Simulation summary

## Sc2SiTe5 (space group C2/m)
r²SCAN+rVV10 results
formation energy: -0.90 eV/atom

## GaHf3Mn2N (space group Fd-3m)
PBEsol results
volume per atom: 14.3 Å³/atom

## Ta12O11 (space group P4/mmm)
r²SCAN results
ρ: 13.20 g/cc
energy relative to competing phases: 82 meV/atom
cohesive energy Ec: 7.52 eV/atom
N(EF): 0.29 per eV per atom

## Cr3NaSe5 (space group Cmcm)
r²SCAN results
bulk modulus K: 62 GPa